TM predicts that rhombohedral GaIn4P2Sb3 in R3m (cell parameters taken from In4GaAs2Sb3) has a calculated energy gap of 0.00 eV.

MS-PBEl gives zinc-blende SZn (-1% (110) biaxial strain) a calculated energy gap of 2.51 eV. In experiments on unstrained SZn (sphalerite, F-43m), the band gap is 3.6 eV (at Γ).